Simulation summary

MnP-type palladium monosilicide(1 0 0), 11.1 Å thick layer
functional: DFT (LDA)
density of states within about 0.2 eV of the Fermi level: 0.360 states/eV per atom

orthorhombic calcium copper germanide Ca2CuGe (Amm2), Cd(Cu) center, x_Cd = 25%
functional: DFT-PBEsol
density of states within about 0.4 eV of the Fermi level: 0.639 states/eV per atom